First-principles data

monoclinic zirconium dioxide, substitutional Te on the O site (Te_O), q = -1, S = 1/2, 3-fold coordinated O site with a mean Zr–O distance of 2.09 Å, approximate C1 symmetry
functional: DFT-HSE06
net spin on all the O atoms: 0.27 electrons
net spin on all the Te atoms: 0.01 electrons
net spin on all the Zr atoms: 0.72 electrons